Simulation summary

- tetragonal Hf1 N5 Ti4 in I4/mmm, No. 139, Bi_{Hf} center, sublattice concentration 1/5: MACE-MPA-0 (machine-learned potential) energy of substitution 9.11 eV
- tin arsenide (SnAs), P_{As} center in a sheet, sublattice concentration 1/18: DFT (LDA) energy of substitution 0.14 eV
- Ni3Sn-type Ni3In, Au_{Ni} center, sublattice concentration 1/18: DFT (LDA) (remark: doubtful: it includes the strain energy of another functional's geometry) energy of substitution 0.17 eV
- Ru6NiAl7 in R-3, In substituting for Al (next to 2 Ni and 6 Ru), 1 in 14: TM (remark: doubtful: it includes the strain energy of another functional's geometry) energy of substitution 1.72 eV